rhombohedral GaAl3As3Bi in R3m by r2SCAN -> volume 24.9 Å³/atom
orthorhombic Au3Sb2 in Ibam, substitutional tin on the antimony site, 1 of 12 replaced by SOGGA11 (remark: doubtful: it includes the strain energy of another functional's geometry) -> substitution energy -0.40 eV
monoclinic ordered Sn1.25Ge0.75Te in Cm by SCAN+rVV10 -> volume 32.3 Å³/atom
PdAl4Si in R-3m, (11-20) surface, 4.2 Å film by PBEsol -> work function 4.51 eV
tetragonal RuTa2 in I4/mmm, (001) facet, film thickness 14.5 Å by r2SCAN -> density of states within about 0.2 eV of the Fermi level 1.112 states/eV per atom
theta-Al2O3 in C2/m, substitutional hydrogen on the oxygen site (site 2 of 3), 1 of 36 replaced by SevenNet-0 (machine-learned potential) -> substitution energy 5.07 eV
Ag2CdSnSSe3 in Cm, Cr substituting for Sn, 1 in 4 by PBEsol -> net spin moment of the cell 1.926 μB, largest spin moment on one atom 1.933 μB
trigonal Na2H6PtO6 in P-3, 2D form, thickness of 2 layers by rVV10 -> electron affinity 2.26 eV
trigonal FeSrO6I in P312 by BLYP (remark: not the ground state) -> net moment 0.56 μB/atom
tetragonal Ni8W in I4/mmm, (001) facet, film thickness 3.5 Å by WC (remark: doubtful: it includes the strain energy of another functional's geometry) -> surface energy 3.19 J/m2
rhombohedral Ga2CuAu4Sr in R-3m, substitutional cadmium on the copper site, 1 of 4 replaced by r2SCAN -> density of states within about 0.4 eV of the Fermi level 0.327 states/eV per atom
monoclinic Zn6S5Se in C2, (100) facet, film thickness 17.2 Å by r2SCAN -> surface energy 0.55 J/m2
orthorhombic Ni4Pd5 in Immm by PBEsol -> calculated band gap 0.00 eV
Mg8MnNi15 in R-3m by r2SCAN -> density of states within about 0.4 eV of the Fermi level 0.820 states/eV per atom, largest spin moment on one atom 3.498 μB
alpha′-InAg3 in Pm-3m, substitutional ruthenium on the silver site, 1 of 24 replaced by r2SCAN-L (remark: doubtful) -> substitution energy 0.90 eV
Ga3Al5P5As3 in Cm, neutral P vacancy (site 4 of 5), 32-atom cell, from the pure elements by MACE-MPA-0 (machine-learned potential) -> defect formation energy 3.52 eV